Calculated properties

formula  space group  case  theory  remark  result
Sc3Sb2  R-3m  -  PBEsol  -  density of states N(E) averaged over approximately EF ± 0.2 eV 0.975 states/eV per atom; modulus of rigidity (Hill average) 31.04 GPa; E_VRH 79.30 GPa; C11 93.22 GPa; C12 41.01 GPa; C13 37.90 GPa
ordered Mg0.25Cd0.75Te  Pmm2  +3.6% [001]/[010] shear strain  HSE06  -  mean NN distance 2.814 Å; minimum first-shell distance around Te 2.787 Å; maximum first-shell Te–neighbour separation r_max 2.856 Å
NbMoGe2  Imm2  -  r²SCAN+SOC  -  density of states N(E) averaged over approximately EF ± 0.2 eV 0.623 states/eV per atom; mean carrier speed at the Fermi energy 3.056 10⁵ m/s
Na2InPS4  I-42m  -  LDA  doubtful  effective mass of electrons 0.55 mₑ
HfRuRhAl  F-43m  -  LDA  without LO-TO splitting  highest phonon wavenumber at q = 0 (without LO–TO splitting) 285 cm⁻¹
BaNiCuSi  P6_3mc  -  HSE06  -  density of states N(E) averaged over approximately EF ± 0.2 eV 0.415 states/eV per atom
Cs2PoBr5Cl  I4mm  -  r2SCAN  -  average high-frequency dielectric constant 3.455; long-wavelength index of refraction (isotropic average) 1.859; birefringence Δn (ne − no) -0.046
Y3SnSb4  Pm-3m  -  PET-OMAD-S (machine-learned potential)  -  Debye temperature derived from elastic moduli 216.4 K
InAl2N3  P3m1  [0001] axis strained uniaxially by +1%  HSE06  -  calculated E_gap 2.22 eV
ordered TaGe0.5Si1.5  Cm  -  r²SCAN+SOC  -  density of states N(E) averaged over approximately EF ± 0.2 eV 0.254 states/eV per atom
ordered Cd0.25Hg0.25Zn0.5Te  I-4  -  LDA  doubtful: it includes the strain energy of another functional's geometry  ΔHf -0.30 eV/atom
AuGaTe2  I-42d  -  PET-MAD-S 1.6 (machine-learned potential)  -  cell volume per atom 30.0 Å³/atom